Ba₂SnOS₃ (Immm) by HSE06 => calculated minimum direct band gap 1.628 eV
Sr2Fe4GeP3 (Amm2) by HSE06 (remark: doubtful: it includes the strain energy of another functional's geometry) => formation energy from the elements -0.16 eV/atom
intermetallic PdIn (Pm3̄m), +3.6% biaxial strain parallel to (110), zero out-of-plane strain by HSE06 => calculated energy gap 0.00 eV [experiment: unstrained PdIn (B2, Pm-3m): band gap 0 eV (a metal, no gap)]
MnNi3Al2 (P-3m1) by PBEsol+DMFT => largest persistent d-electron local moment in the paramagnet 3.463 μ_B, largest instantaneous d-shell magnetic moment 3.632 μ_B
CdGd₃O (cadmium gadolinium oxide) (R3̄m), under uniaxial strain of -2% in the [0001] direction by HISS => total magnetic moment per atom 0.00 μB/atom
NbC (niobium carbide) (P6̄m2), under uniaxial strain of +0.8% in the [0001] direction by PBEsol => DOS near EF (about ±0.2 eV) 0.811 states/eV per atom, mean Fermi velocity ⟨vF⟩ 3.703 10⁵ m/s, E_strained − E_unstrained 1.447 meV/atom, σ (uniaxial, tension positive) 5.200 GPa
intermetallic FeGa₄Al (I4/mcm), under uniaxial strain of +1% in the [110] direction by MACE-MPA-0 (machine-learned potential) => cell volume per atom 15.5 Å3/atom
TiNb3SSe7 (P3m1) by optB88-vdW => cell volume per atom 22.4 Å3/atom
Al₅GaNP₃As₂ (Pm) by r2SCAN => unit cell dimension a 6.559 Å, b-axis length 3.783 Å, unit-cell edge length c 9.304 Å, density 3.319 g/cm^3, average nearest-neighbor distance 2.232 Å, angle between the a and c axes of the conventional cell 90.28 degrees
Ti₄N₃ (titanium nitride) (I4/mmm) by v2-sregTM => DOS near EF (about ±0.2 eV) 0.546 states/eV per atom
BaZn2Bi2 (I4/mmm) by r2SCAN => cell volume per atom 28.4 Å3/atom
La₂HfRh₄Ge₃ (lanthanum hafnium rhodium germanide) (P4̄m2) by PET-MAD-S 1.6 (machine-learned potential) => formation energy from the elements -0.99 eV/atom